Calculated properties

compound; case; theory; q_ads (Bader) [e]; ΔΦ_ads [eV]; harmonic ν_max of the adsorbate [cm-1]
F-precovered Ir(111) (11.6 F per nm²) with adsorbed CH₂CH₂I; 1.03 nm² cell; rev-vdW-DF2; 0.68; -1.51; 3012
F-precovered Mo(321) (10.8 F per nm²) with adsorbed NH₃; 1.11 nm² cell; rev-vdW-DF2; 0.16; -0.64; 3457